Computed values

r2SCAN gives Sc4AsSe3 (space group Pm-3m, cubic) a ΔEf of -1.78 eV per atom. r2SCAN gives Mn4Co3 (space group I4/mmm) a ΔEf of -0.15 eV per atom. r2SCAN gives PuIn2Sb (space group P4/mmm, tetragonal) a ΔEf of -0.54 eV per atom. r2SCAN predicts that YIr3P (space group I4mm) has a ΔEf of -0.88 eV per atom.